DFT results

[r²SCAN+rVV10] hydroxylated monoclinic ZrO2(-111), with 4.5 bridging OH per nm², surface Zr atom (bonded to 6 O, and to Cl of the adsorbate; 1.6 Å below the adsorbate-free surface's top heavy atom) beside the adsorbed product of the step O-H* + O-HfCl3* → (O)2HfCl2* + HCl (earlier: HfCl4 binds at O-H and loses Cl as HCl), coverage 0.75 per nm² (remark: the product may have lower forms): distance from Zr to its nearest bonded O neighbour = 2.03 Å, max. Zr-O bond distance = 2.33 Å, d(Zr–Cl_ads) = 2.77 Å